DFT results

ωB97M-V//r²SCAN+rVV10 with a CCSD(T) cluster correction run on OH-terminated a-SiO2, 4.1 OH/nm², etch step (*O)Si(OH)3 + H2O(g) → *OH + Si(OH)4(g) (H2O breaking the last Si-O back bond; once the site has reacted with 1 H2O), Si site, starting Si-O bonds (Å): 1.61, 1.62, 1.63, 1.64, cell 1.45 nm² (remark: r2SCAN+rVV10 missed its lab check on barriers; a higher saddle may lie on the way; one patch of a glass that a learned potential made; one site of one small amorphous model; the surface is metastable, as it has a lower form) finished: ΔE‡ relative to the adsorbed state = 1.74 eV, transition-state energy relative to the separated reactants = 1.05 eV, barrier for the reverse step, starting from the adsorbed products = 1.41 eV, effective activation energy Ea,eff (largest uphill climb from any state to a later one, desorption included) = 1.74 eV
r²SCAN+rVV10 run on pristine W(110), (dimethylamino)trimethylsilane adsorbed, 1.13 nm² of surface per supercell finished: energy change on adsorption of the intact molecule (negative if bound) = -1.38 eV
DD-PBE0 run on one F atom replacing one O atom in amorphous In-Ga-Zn oxide (In:Ga:Zn atomic ratio 10:1:1), fourfold O site in the pristine host, with Ga at 1.86 Å and In at 2.18, 2.24 and 2.28 Å (remark: a learned potential made the glass; not checked against measurements; one site in one model; includes a lasting rearrangement of the glass) finished: incorporation energy of ½F2 into the O vacancy (initial charge 0, final charge +1, Fermi energy at the CBM, negative if exothermic) = -4.58 eV, incorporation energy of ½F2 into the O vacancy (initial charge +2, final charge +1, Fermi energy at the CBM, negative if exothermic) = -4.79 eV
r²SCAN with spin–orbit coupling run on L21 Au2ScAl, cell and coordinates from the r²SCAN meta-GGA finished: ρ₀λ figure of merit in the constant-mean-free-path approximation = 10.8 ×10⁻¹⁶ Ω m²
RPBE//rev-vdW-DF2 run on surface decomposition of TiHF3* to TiF3* + H* on the Al termination of Al3Ti(110) (remark: this method puts whole depositions too far uphill) finished: reaction energy E_rxn, non-interacting separate adsorbates = 0.53 eV
HSE06 on r²SCAN geometries run on amorphous In-Zn-O with In:Zn = 1:3, O atom (bonded to 1 In and 3 Zn; 3.58 Å from the defect) at interstitial H (charge +1; as a hydroxyl; nearest metals Zn at 2.5 Å, Zn at 2.5 Å, Zn at 2.6 Å, Zn at 2.6 Å and Zn at 2.6 Å) (remark: such values missed their lab check; a learned potential made the glass; includes a lasting rearrangement of the glass) finished: ¹⁷O QCC (C_Q) = 2.64 MHz
HISS run on fluorine incorporated in place of oxygen in an amorphous Ga-Zn-O network (Ga-to-Zn ratio of 2 to 1), O position with first-shell Ga at 1.84, 1.86, 1.87 Å in the undefected host, EF at the CB minimum, (1/2)F2 and (1/2)O2 as energy references (remark: a learned potential made the glass; not checked against measurements; one site in one model; the ion has left its site, so it's more like an interstitial near a neutral vacancy) finished: formation energy in charge state -1 = 0.61 eV
PBE0-D3(BJ)/SMD//B3LYP-D4 run on aqueous-phase reaction between Si(CH3)4 and H2O forming CH4 and Si(OH)(CH3)3, purely implicit solvation in pure water, undissociated molecules at 1 M (remark: checked against only a few measurements) finished: free-energy change ΔG from reactants to products at 25 °C = -93.5 kJ/mol
ωB97M-V//r²SCAN+rVV10 run on amorphous HfO2 film surface with an areal OH density of 6.7/nm², inhibitor layer of HCOOH (bound by HCOOH + OH* → CHO2* + H2O), 1.19 nm² of surface per supercell (remark: r2SCAN+rVV10 missed its lab check on layers' densities and losses; one patch of a glass that a learned potential made) finished: differential reaction energy per molecule between coverages of 0 and 0.8 nm⁻² = -0.58 eV, differential reaction energy per molecule between coverages of 0.8 and 1.7 nm⁻² = -0.56 eV, differential reaction energy per molecule between coverages of 1.7 and 2.5 nm⁻² = -0.73 eV, differential reaction energy per molecule between coverages of 2.5 and 3.3 nm⁻² = -0.33 eV, differential reaction energy per molecule between coverages of 3.3 and 4.2 nm⁻² = -0.73 eV, differential reaction energy per molecule between coverages of 4.2 and 5 nm⁻² = -0.17 eV
HISS run on zinc-blende SiGe (space group F-43m), point defect Pd_Si, atomically ordered alloy, net magnetization 0 μB/cell (q = 0), 1 μB/cell (q = -1) (remark: the same atoms are lower as another defect; the spin is unsure; such values missed their lab check) finished: E_rel (q = 0, from the q = -1 geometry) = 0.17 eV, Huang–Rhys factor S for relaxation in charge state 0 from the geometry of charge state -1 = 15, effective phonon energy at charge 0, 0/-1 configuration coordinate = 12 meV, E_rel (q = -1, from the q = 0 geometry) = 0.16 eV, Huang–Rhys factor S for relaxation in charge state -1 from the geometry of charge state 0 = 17, effective phonon energy at charge -1, 0/-1 configuration coordinate = 10 meV
RPBE//rev-vdW-DF2 run on SiH2F surface species on a NbSi2(10-12) slab with silicon termination (remark: the same calculation in rev-vdW-DF2 missed its lab check) finished: formation energy referenced to gas-phase HF, SiH4 and H2 = -1.35 eV
optB88-vdW//rev-vdW-DF2 run on the reaction SiHF3* → SiHF2* + F* on Si-terminated C54-TiSi2(111) (remark: the same calculation in rev-vdW-DF2 missed its lab check; a pose with a barely broken bond is lower; a lower path, on which other bonds change too, may exist) finished: energy barrier for the surface reaction from the adsorbed initial state = 1.10 eV
r²SCAN+rVV10//rev-vdW-DF2 run on reaction Ru(cymene)(tmm)* + O* → Ru(CH2C(CH)CH2)(cymene)* + OH* on Ru(0001), cymene: p-cymene, tmm: trimethylenemethane (remark: this method puts whole depositions too far uphill) finished: reaction energy E_rxn, non-interacting separate adsorbates = -2.19 eV
transition-state theory on HSE06-D3(BJ)//r²SCAN+rVV10 run on fluorinated α-Al2O3(0001) with 15.3 F/nm², ligand transfer F* + HI → I* + HF, which hands I to a top Al atom (originally bonded to 3 O and 3 F), periodic surface cell, 1.37 nm² in area (remark: r2SCAN+rVV10 missed its lab check on barriers; a lower path may exist) finished: base-10 logarithm of the forward rate per unoccupied site in s⁻¹, from the gas at 1 Torr, 150 °C = -37.6, base-10 logarithm of the forward rate per unoccupied site in s⁻¹, from the gas at 1 Torr, 250 °C = -29.8, base-10 logarithm of the forward rate per unoccupied site in s⁻¹, from the gas at 1 Torr, 350 °C = -24.5, log10 of the kinetic constant in s⁻¹ for the adsorbed molecule passing over the barrier at 150 °C = -30.7, log10 of the kinetic constant in s⁻¹ for the adsorbed molecule passing over the barrier at 250 °C = -22.5, log10 of the kinetic constant in s⁻¹ for the adsorbed molecule passing over the barrier at 350 °C = -16.9
HSE06 (relaxed in HSE06) run on H_i in a-In-Zn-O (In:Zn = 2:1), 27 electron-trapping sites sampled, Fermi level at the CBM (remark: a learned potential made the glass) finished: proportion of sites with a stable charge of +1 = 100 %
RPBE//r²SCAN+rVV10 run on 4H-SiC(000-1) with single-bilayer steps and hydrogen passivation everywhere but the reaction site, reaction SiH3Cl(g) → SiH3* + Cl* (dissociative adsorption; SiH3 goes to the C atom and Cl to the Si atom) at an atom of a step's edge and a top atom bonded to it (bare Si and bare C), slab model with a 2.62 nm² lateral cell (remark: not checked against measurements) finished: reactant adsorption energy (negative if bound) = 0.22 eV, reaction energy from separated reactants to product = -2.23 eV